Simulation summary

Crystal  System  Method  Remark  d33 [pm/V]  d31 [pm/V]  d32 [pm/V]  d15 [pm/V]  d24 [pm/V]  Film piezoelectric modulus d33,f under substrate clamping, along c [pm/V]
Pca2₁ HfO2 with Al on 12.5% and W on 6.25% of the cation sites  σ = 0, Hf26Al4W2O64 SQS (one configuration), monodomain, direction 1 = longest axis, direction 3 = +P defined from the fluorite structure  DFT-LDA  not checked against measurements  -3.1  -7.0  -2.0  -6.5  7.2  -5.29
polar orthorhombic (Pca21) Hf0.5Zr0.5O2 with Mg on 6.25% of the cation sites and W on 6.25% of the cation sites  stress-free, one quasi-random Hf14Zr14Mg2W2O64 cell, single domain, axis 1 the long one and 3 along the polarization as counted from fluorite  r2SCAN+rVV10  not checked against measurements  -2.5  -4.8  -1.9  -4.0  7.8  -4.34